Computed values

Task: estimate the DFT-HSE06 result for the Sc5GeS5(010) surface in C2/m (d_slab = 7.8 Å).
Answer: work function φ 3.52 eV

Task: estimate the DFT-r2SCAN result for the ordered Hg0.6Zn0.4Te(100) surface in I-4m2 (d_slab = 4.5 Å).
Answer: surface formation energy 0.17 J m⁻²

Task: estimate the DFT-PBEsol result for ordered TiIn0.5Al0.5 in P4/mmm.
Answer: C33 181.5 GPa, C44 93.94 GPa, Poisson's ratio ν_H in the Hill approximation 0.267, polycrystalline longitudinal sound velocity 5.867 km/s, v_t (polycrystal) 3.307 km/s and θ_D from the mean sound velocity 425.3 K

Task: estimate the optB88-vdW result for BaAu2Sn in P6_3/mmc.
Answer: D(E) averaged from about 0.4 eV below to about 0.4 eV above E_F 0.537 states/eV per atom

Q: What does r2SCAN+rVV10 give for B substituting for C (site 2 of 2) in Ti4AgC3 in P63/mmc (16.7% B)?
A: The D(E) averaged from about 0.4 eV below to about 0.4 eV above E_F is 0.502 states/eV per atom.

Q: What does vdW-DF-cx give for Ca4AgAu2Bi in R-3m?
A: The heat of formation is -0.71 eV per atom.

Q: What does DFT-HSE06 give for Pd4Ni5 in I4/mmm?
A: The calculated E_g is 0.00 eV.

Task: estimate the DFT-PBEsol result for the AgPS(100) surface in Pnma (d_slab = 11.8 Å).
Answer: calculated E_g 0.00 eV

Q: What does DFT-HSE06 give for Ag7Cu3 in Amm2?
A: The D(E) averaged from about 0.2 eV below to about 0.2 eV above E_F is 0.230 states/eV per atom.

Task: estimate the DFT-HSE06 result for the (010) surface of RhSbO4 in P21/c (9.2 Å film).
Answer: calculated lowest direct bandgap 2.225 eV

Q: What does DFT-PBEsol give for a neutral Ca vacancy (site 3 of 5) in SrCa11 in P4/mmm (24-atom cell, Sr-rich)?
A: The formation enthalpy is 1.23 eV.

Task: estimate the r2SCAN+D3(BJ)-ATM result for a neutral vacant Zn site (Va(Zn)) in ordered Mg0.4Cd0.4Zn0.2Te in I-4m2 (supercell size: 50 atoms, reference: pure elements) (remark: doubtful: it includes the strain energy of another functional's geometry).
Answer: formation enthalpy 3.15 eV

Task: estimate the HSE03 result for the (100) surface of LaAuGaAl2 in Imm2 (8.6 Å film).
Answer: calculated E_g 0.00 eV

Q: What does r2SCAN+D3(BJ) give for Bi replacing Pt (Bi(Pt)) (site 3 of 4) in SnPt4S7Se3 in P3m1 (substituted fraction x = 1/12)?
A: The substitution energy E_sub is 1.35 eV.

Task: estimate the GW (G₀W₀@r2SCAN) result for neutral interstitial N (N(i)) in NaBa4B3N6 in Im-3m (28-atom simulation cell) (remark: doubtful).
Answer: calculated largest gap near E_F 2.356 eV

Q: What does DFT (LDA) give for the Ta10W(100) surface in C2/m (d_slab = 17.5 Å)?
A: The D(E) averaged from about 0.2 eV below to about 0.2 eV above E_F is 1.157 states/eV per atom.

Q: What does SevenNet-l3i5 (machine-learned potential) give for the ordered Nb2W2.5Mo0.5(110) surface in P4/mmm (d_slab = 9.0 Å)?
A: The surface formation energy is 2.82 J m⁻².

Task: estimate the DFT-r2SCAN result for Bi replacing Sn (Bi(Sn)) in Ba3HfSn2O9 in P-3m1 (dopant: Bi, 16.7%).
Answer: a 5.904 Å, c lattice constant 7.229 Å, mean dopant–neighbour distance over the 6 closest atoms 2.182 Å and relative variation of the volume per atom 2.087 %

Q: What does DFT-r2SCAN give for a (0001) film of Fe2Co2Ge (≈12-Å-thick layer with the outermost Fe substituted by Ru, indices in the ordered crystal's lattice basis)?
A: The work function φ is 4.11 eV.

Task: estimate the DFT-PBEsol result for Cl replacing S (Cl(S)) (3-fold site) in a sheet of ZrS3 (dopant: Cl, 4.17%) (remark: doubtful).
Answer: net magnetic moment of the simulation cell (spin only) 0.333 μB and maximum local spin moment 0.123 μB

Q: What does r2SCAN+D4 give for a neutral vacant P site (Va(P)) (site 1 of 2) in In7P2As4Sb in R3m (supercell size: 42 atoms, reference: pure elements) (remark: doubtful: it includes the strain energy of another functional's geometry)?
A: The formation enthalpy is 2.79 eV.

Q: What does DFT-HSE06 give for the RuNi2Cu2(0001) surface in R-3m (d_slab = 10.2 Å)?
A: The calculated E_g is 0.00 eV.

Task: estimate the DFT-PBEsol result for the LaY5As6(010) surface in C2/m (d_slab = 12.3 Å).
Answer: work function φ 3.90 eV

Task: estimate the DFT-PBEsol result for ordered MnAl0.75Ga0.25Ge in I4mm.
Answer: heat of formation -0.21 eV per atom